TaVC2 (P4/mmm); RPA@r2SCAN; energy of mixing from TaC and VC in the Fm-3m structure 17.88 meV/atom